Simulation summary

When Sb(Ru) in tetragonal Ru₂Al₃ (I4/mmm, No. 139) is calculated with RPBE on r2SCAN geometries (remark: not checked against measurements), the defect formation energy of dissolved Sb, chemical potentials fixed by bulk Sb and bulk Ru is 3.16 eV.
We ran PBEsol on r2SCAN geometries on an interstitial Ni atom in hydrogenated amorphous carbon (a-C:H) containing 36 at.% H (net charge 0, mean of per-cell minimum-energy sites) (remark: not checked against measurements; the glass is a bond-switching model) and found that its solution energy with bulk nickel as the reference state is 0.83 eV and its formation energy with μ_Ni set to the energy of an isolated Ni atom is -4.63 eV.
We ran PBEsol on r2SCAN geometries on Ca(Ta) in trigonal Ta₂N (P3̄1m, No. 162) (remark: not checked against measurements) and found that its defect formation energy of dissolved Ca, chemical potentials fixed by bulk Ca and bulk Ta is 1.47 eV.
We ran RPBE on rescaled r2SCAN geometries on Cl trapped at a vacancy of Ti in Ti2N (P42/mnm) (Cl next to 5 Ti and 4 N, including the vacancy's formation, Cl taken from Cl2 gas, removed Ti referred to the pure element) (remark: not checked against measurements) and found that its E_sol (no ZPE) is 3.14 eV and its solution energy including r2SCAN zero-point energy is 3.18 eV.
When Bi(Ta) in hexagonal TaN (P6̄m2, No. 187) (rich limits from the elemental reference phases or the onset of spontaneous vacancy formation, neglecting secondary compound phases) is calculated with RPBE on r2SCAN geometries (remark: not checked against measurements), the solution energy of Bi under Ta-rich conditions, relative to bulk Bi is 6.83 eV and the solution energy of Bi under N-rich conditions, relative to bulk Bi is 4.94 eV.
When Bi(Si) in tetragonal MoSi₂ (I4/mmm, No. 139) is calculated with r²SCAN (remark: not checked against measurements; may not be converged with the cell's size), the defect formation energy of dissolved Bi, chemical potentials fixed by bulk Bi and bulk Si is 4.10 eV.
We ran PBEsol on r2SCAN geometries on Geᵢ in orthorhombic TiSi₂ (Cmcm, No. 63) (remark: not checked against measurements; it pushes an atom of Si off its site) and found that its E_sol(Ge) vs. bulk Ge is 4.65 eV.
We ran PBEsol on r2SCAN geometries on Au on Ta's site in Ta2AlC (P63/mmc) (remark: not checked against measurements) and found that its defect formation energy of dissolved Au, chemical potentials fixed by bulk Au and bulk Ta is 2.88 eV.
When Fe(N) in tetragonal Ta₄N₅ (I4/m, No. 87) (lowest-energy inequivalent site, rich limits bounded by the elemental phases or spontaneous vacancy formation, competing compounds not considered) is calculated with PBEsol on r2SCAN geometries (remark: not checked against measurements), the solution energy of Fe under Ta-rich conditions, relative to bulk Fe is 1.10 eV and the solution energy of Fe under N-rich conditions, relative to bulk Fe is 3.37 eV.
We ran r²SCAN on La(Ni) in trigonal Ni₂Al₃ (P3̄m1, No. 164) (rich limits from the elemental reference phases or the onset of spontaneous vacancy formation, neglecting secondary compound phases) (remark: not checked against measurements) and found that its solution energy of La under Ni-rich conditions, relative to bulk La is 3.14 eV and its solution energy of La under Al-rich conditions, relative to bulk La is 1.54 eV.
We ran PBEsol on rescaled r2SCAN geometries on carbon trapped by the silicon vacancy in orthorhombic NiSi (Pnma, No. 62) (5-fold Ni-coordinated C, relative to the defect-free host, chemical potentials of diamond and pure Si) (remark: not checked against measurements) and found that its E_sol (no ZPE) is 3.52 eV.
We ran r²SCAN on an added Pt atom in a-TiSi (inserted into the largest voids, then relaxed, average over sites) (remark: not checked against measurements; a learned potential made the glass) and found that its solution energy with bulk platinum as the reference state is -1.35 eV.
When Co(Al) in cubic OsAl (Pm3̄m, No. 221) (rich limits from the elemental reference phases or the onset of spontaneous vacancy formation, neglecting secondary compound phases) is calculated with optB86b-vdW on r2SCAN geometries (remark: not checked against measurements), the solution energy of Co under Os-rich conditions, relative to bulk Co is 0.84 eV and the solution energy of Co under Al-rich conditions, relative to bulk Co is 1.58 eV.
When an extra Y atom in fluorosilicate glass (SiOF) with 7% F (charge +3, Fermi level at mid-gap, mean over cells' lowest sites) is calculated with r2SCAN+rVV10 on r2SCAN geometries (remark: not checked against measurements; the glass is a bond-switching model), the solution energy with bulk yttrium as the reference state is 0.65 eV and the formation energy with μ_Y set to the energy of an isolated Y atom is -3.68 eV.
We ran r2SCAN+rVV10 on rescaled r2SCAN geometries on Brᵢ in hexagonal Ti₅Si₃ (P6₃/mcm, No. 193) (energetically preferred site, Br with 6 neighboring Ti, referenced to Br₂ gas) (remark: not checked against measurements) and found that its E_sol (no ZPE) is -0.47 eV and its solution energy including r2SCAN zero-point energy is -0.43 eV.
When Zn on W's site in W2C (P-31m) is calculated with RPBE on r2SCAN geometries (remark: not checked against measurements), the defect formation energy of dissolved Zn, chemical potentials fixed by bulk Zn and bulk W is 1.28 eV.
We ran r²SCAN on Hf(Si) in hexagonal Pd₂Si (P6̄2m, No. 189) (lowest-energy inequivalent site, rich limits bounded by the elemental phases or spontaneous vacancy formation, competing compounds not considered) (remark: not checked against measurements) and found that its solution energy of Hf under Pd-rich conditions, relative to bulk Hf is -1.80 eV and its solution energy of Hf under Si-rich conditions, relative to bulk Hf is 0.28 eV.
We ran optB86b-vdW on r2SCAN geometries on Rh(W) in cubic WN (Pm3̄m, No. 221) (remark: not checked against measurements) and found that its defect formation energy of dissolved Rh, chemical potentials fixed by bulk Rh and bulk W is 2.13 eV.
We ran RPBE on r2SCAN geometries on Reᵢ in hexagonal WC (P6̄m2, No. 187) (remark: not checked against measurements) and found that its E_sol(Re) vs. bulk Re is 11.16 eV.
We ran RPBE on r2SCAN geometries on an extra Pt atom in amorphous MoN (relaxed from the largest voids, mean over sites) (remark: not checked against measurements; a learned potential made the glass; an estimate, as the glass settled further at some sites) and found that its solution energy with bulk platinum as the reference state is 0.97 eV.
We ran PBEsol on r2SCAN geometries on Ca(Al) in cubic AuAl₂ (Fm3̄m, No. 225) (remark: not checked against measurements; may not be converged with the cell's size) and found that its defect formation energy of dissolved Ca, chemical potentials fixed by bulk Ca and bulk Al is 0.76 eV.
When Ca(Ti) in cubic TiC (Fm3̄m, No. 225) (rich limits from the elemental reference phases or the onset of spontaneous vacancy formation, neglecting secondary compound phases) is calculated with RPBE on r2SCAN geometries (remark: not checked against measurements), the solution energy of Ca under Ti-rich conditions, relative to bulk Ca is 4.24 eV and the solution energy of Ca under C-rich conditions, relative to bulk Ca is 3.74 eV.
We ran RPBE on rescaled r2SCAN geometries on C trapped at a vacancy of Ir in IrO2 (P42/mnm) (C next to 3 O, including the vacancy's formation, C taken from diamond, removed Ir referred to the pure element) (remark: not checked against measurements) and found that its E_sol (no ZPE) is 1.77 eV.
When an extra In atom in amorphous SiOₓ with x = 1.75 (charge +3, Fermi level at mid-gap, mean over cells' lowest sites) is calculated with DD-PBE0 on r2SCAN geometries (remark: not checked against measurements; the glass is a bond-switching model), the formation energy with μ_In set to the energy of an isolated In atom is 3.09 eV.
When Ge on Ti's site in TiSi (Pnma) is calculated with PBEsol on r2SCAN geometries (remark: not checked against measurements), the defect formation energy of dissolved Ge, chemical potentials fixed by bulk Ge and bulk Ti is 4.03 eV.
We ran PBEsol on r2SCAN geometries on an added W atom in a-LaAlO₃ (charge state +6, EF at midgap, averaged over the lowest-energy site of each cell) (remark: not checked against measurements; a learned potential made the glass) and found that its solution energy with bulk tungsten as the reference state is 1.64 eV and its formation energy with μ_W set to the energy of an isolated W atom is -7.51 eV.
We ran r²SCAN on Nb on Ru's site in RuAl (Pm-3m) (rich limits set by the pure elements or spontaneous vacancies, ignoring other compounds) (remark: not checked against measurements) and found that its solution energy of Nb under Ru-rich conditions, relative to bulk Nb is 0.57 eV and its solution energy of Nb under Al-rich conditions, relative to bulk Nb is -0.85 eV.
When one Kr atom in La₂Si₂O₇ with an amorphous structure (energetically preferred site in one glass model, centered 2.86 Å from the nearest atom of the unperturbed network, closest approach Kr–O at 3.01 Å) is calculated with rev-vdW-DF2 on r2SCAN+rVV10 geometries (remark: not checked against measurements; a learned potential made the glass), the solution energy (relative to the free gas, negative if bound) is 0.08 eV.
When Al(Nb) in hexagonal NbB₂ (P6/mmm, No. 191) is calculated with r²SCAN (remark: not checked against measurements; the ideal crystal is unstable in this method), the defect formation energy of dissolved Al, chemical potentials fixed by bulk Al and bulk Nb is 2.32 eV.
We ran PBEsol on r2SCAN geometries on Nb(W) in tetragonal WSi₂ (I4/mmm, No. 139) (remark: not checked against measurements; may not be converged with the cell's size) and found that its defect formation energy of dissolved Nb, chemical potentials fixed by bulk Nb and bulk W is -0.50 eV.
When Ca(Si) in hexagonal Ti₃SiC₂ (P6₃/mmc, No. 194) is calculated with PBEsol on r2SCAN geometries (remark: not checked against measurements), the defect formation energy of dissolved Ca, chemical potentials fixed by bulk Ca and bulk Si is 2.86 eV.
When Cd(Al) in cubic PtAl₂ (Fm3̄m, No. 225) is calculated with RPBE on r2SCAN geometries (remark: not checked against measurements), the defect formation energy of dissolved Cd, chemical potentials fixed by bulk Cd and bulk Al is 1.28 eV.